Computed values

1. CoLuSi (Pnma, #62): r²SCAN calculated bandgap 0.00 eV